First-principles data

DFT-r2SCAN run on an N dangling bond (backed by three Ga) with O in place of the N near the interface of Al2O3 on GaN(0001), 1.3 Å into the GaN from interface 2, the N face, (000-1), of GaN against Al2O3 (remark: one site in one model; not checked against measurements) finished: passivation reaction energy (negative if exothermic) exchanging atoms with O2 molecules and N2 molecules (Fermi level at mid-gap of GaN) = -4.01 eV
DFT-r2SCAN run on N dangling bond (backed by two Si) with O in place of the N near the interface of Si4O5N2 on Si(001), 3.7 Å into the amorphous Si4O5N2 from interface 2 (remark: one site in one model; not checked against measurements) finished: passivation reaction energy (negative if exothermic) exchanging atoms with O2 molecules and N2 molecules (Fermi level at mid-gap of Si) = -4.48 eV
HISS run on N dangling bond (backed by three Ga) with O in place of the N near the interface of Si3N4 on the polar faces of GaN, 1.0 Å into the GaN from interface 2, the N face, (000-1), of GaN against Si3N4 (remark: one site in one model; not checked against measurements) finished: passivation reaction energy (negative if exothermic) exchanging atoms with O2 molecules and N2 molecules (Fermi level at mid-gap of GaN) = -4.14 eV